{"compound": "(-111)-oriented monoclinic HfO2 after surface hydroxylation (2.3 × 10¹⁴ terminal and 2.3 × 10¹⁴ bridging OH groups/cm²)", "system": "Cl atom (bonded to Zr, and to Hf of the surface; one of 2 alike) of intact adsorbed ZrCl4, areal coverage of 0.76 per square nanometer", "method": "HSE06 ΔSCF on r2SCAN+rVV10 geometries", "remark": "its lab check passed, but had no case like this; at best metastable, as a reacted form is lower; a bond of the surface opens", "Cl 2p3/2 BE (vs. E_vac of the adsorbate-free surface, one-point calibration to experiment) [eV]": 203.71}
{"compound": "clean Rh(111)", "system": "Cl atom (in BCl2; bonded to B, and to Rh of the surface; one of 2 alike) of reacted BCl3 (split into BCl2 (on Rh) and Cl (on Rh)), areal coverage of 1.01 per square nanometer", "method": "PBEsol ΔSCF on r2SCAN+rVV10 geometries", "remark": "its lab check passed, but had no case like this; other products may be lower", "BE(Cl 2p3/2) relative to the Fermi edge with single-line experimental calibration [eV]": 198.85}
{"compound": "bare Cu2O (111) substrate", "system": "Cl atom (bonded to Cu of the surface) of reacted HCl (split into Cl (on Cu) and H (on O)), areal coverage of 0.81 per square nanometer", "method": "HSE06 ΔSCF on r2SCAN+rVV10 geometries", "remark": "its lab check passed, but had no case like this; another termination may be more stable; the surface is metastable, as it has a lower form; includes a rearrangement of the slab; other products may be lower", "Cl 2p3/2 BE (vs. E_vac of the adsorbate-free surface, one-point calibration to experiment) [eV]": 202.99}
{"compound": "amorphous SiO2 surface at a coverage of 4.1 OH per nm²", "system": "Cl atom (in Cl2Ta; bonded to Ta) of the adsorbed product of the step O-H* + (O)2TaCl3* → (O)3TaCl2* + HCl (earlier: TaCl5 binds at O-H and loses Cl as HCl, then the grafted group loses Cl as HCl to another O-H), areal coverage of 0.69 per square nanometer", "method": "PBEsol ΔSCF on r2SCAN+rVV10 geometries", "remark": "its lab check passed, but had no case like this; one small patch, and a learned potential made the glass; the surface is metastable, as it has a lower form; the product may have lower forms", "Cl 2p3/2 BE (vs. E_vac of the adsorbate-free surface, one-point calibration to experiment) [eV]": 205.71}
{"compound": "bare, unpassivated amorphous InGaZnO4", "system": "Cl atom (bonded to Ti, and to In of the surface) of intact adsorbed TiCl4, areal coverage of 0.86 per square nanometer", "method": "HSE06 ΔSCF on r2SCAN+rVV10 geometries", "remark": "its lab check passed, but had no case like this; one small patch, and a learned potential made the glass", "Cl 2p3/2 BE (vs. E_vac of the adsorbate-free surface, one-point calibration to experiment) [eV]": 204.81}
{"compound": "hydroxylated MgO(111), with 13.1 bridging OH per nm²", "system": "Cl atom (bonded to Al; accepting 2 H bonds from O) of intact adsorbed AlMe2Cl, coverage 1.09 per nm²", "method": "PBEsol ΔSCF on r2SCAN+rVV10 geometries", "remark": "its lab check passed, but had no case like this", "Cl 2p3/2 BE (vs. E_vac of the adsorbate-free surface, one-point calibration to experiment) [eV]": 201.85}
{"compound": "Ir(111) slab with a p(2×2) array of O adatoms in threefold fcc positions (¼ monolayer)", "system": "Cl atom (in a molecule with no bond to the surface; bonded to 2 F) of intact adsorbed ClF3, areal coverage of 0.98 per square nanometer", "method": "RPBE ΔSCF on r2SCAN+rVV10 geometries", "remark": "its lab check passed, but had no case like this; partly dissociated, with a bond stretched by over 18%; at best metastable, as a reacted form is lower; a charge-transfer final state, so the main line may lie higher", "BE(Cl 2p3/2) relative to the Fermi edge with single-line experimental calibration [eV]": 201.02}
{"compound": "bare RuAl (110) substrate", "system": "Cl atom (bonded to Al and 2 Ru of the surface) of reacted ClF3 (split into Cl (on Al and Ru), F (on Al and Ru) and 2 × F (on Al)), areal coverage of 1.00 per square nanometer", "method": "RPBE ΔSCF on r2SCAN+rVV10 geometries", "remark": "its lab check passed, but had no case like this; other products may be lower", "BE(Cl 2p3/2) relative to the Fermi edge with single-line experimental calibration [eV]": 198.85}
{"compound": "hydroxylated anatase TiO2(001) slab with 4.7 terminally bound OH per nm² of surface", "system": "Cl atom (in Cl2Ti; bonded to Ti; accepting an H bond from O; one of 2 alike) of the adsorbed product of the step O-H* + O-TiCl3* → (O)2TiCl2* + HCl (earlier: TiCl4 binds at O-H and loses Cl as HCl), areal coverage of 0.78 per square nanometer", "method": "HSE06 ΔSCF on r2SCAN+rVV10 geometries", "remark": "its lab check passed, but had no case like this; the real surface's full reconstruction is left out; the product may have lower forms", "Cl 2p3/2 BE (vs. E_vac of the adsorbate-free surface, one-point calibration to experiment) [eV]": 204.50}
{"compound": "O-terminated TiN(111) (1 ML of O on the sites of the next N layer, with H on one third of the O atoms)", "system": "Cl atom (bonded to Mo; one of 2 alike) of intact adsorbed MoOCl4, areal coverage of 1.08 per square nanometer", "method": "PBEsol ΔSCF on r2SCAN+rVV10 geometries", "remark": "its lab check passed, but had no case like this; an idealized termination; a bond of the surface opens; a charge-transfer final state, so the main line may lie higher", "BE(Cl 2p3/2) relative to the Fermi edge with single-line experimental calibration [eV]": 198.16}
{"compound": "clean (010)-oriented NiSi surface (Pnma convention, b shorter than a and c)", "system": "Cl atom (bonded to Ta; Cl-Ta 2.35 Å) of intact adsorbed TaCl5, areal coverage of 0.89 per square nanometer", "method": "RPBE ΔSCF on r2SCAN+rVV10 geometries", "remark": "its lab check passed, but had no case like this; the thin slab distorts; the surface is metastable, as it has a lower form; at best metastable, as a reacted form is lower; a charge-transfer final state, so the main line may lie higher", "BE(Cl 2p3/2) relative to the Fermi edge with single-line experimental calibration [eV]": 198.15}
{"compound": "bare Ru(0001)", "system": "Cl atom (bonded to Nb, and to Ru of the surface; one of 2 alike) of intact adsorbed NbCl5, coverage 0.99 per nm²", "method": "PBEsol ΔSCF on r2SCAN+rVV10 geometries", "remark": "its lab check passed, but had no case like this", "BE(Cl 2p3/2) relative to the Fermi edge with single-line experimental calibration [eV]": 198.86}